DFT-r2SCAN run on amorphous InGaZnO4, O atom (neighbours Ga at 1.83 Å (which has 4 O), In at 2.12 Å (5 O), In at 2.15 Å (5 O); 4.0 Å from the defect) at an O vacancy holding one H (charge +1; as H on metal; the missing O was bonded to 3 In; nearest metals In at 2.0 Å, In at 2.1 Å, In at 2.3 Å, Zn at 3.1 Å and In at 3.1 Å) (remark: not checked against measurements; a learned potential made the glass; without the cell's charged background, about 0.2 eV higher per unit of positive charge; with the core hole its sign may differ) finished: ΔE_B(O 1s, initial state) with respect to the pristine-film O average = -0.20 eV, initial-state O 1s core-level shift (CLS) from the same atom's binding energy in the pristine structure = -0.39 eV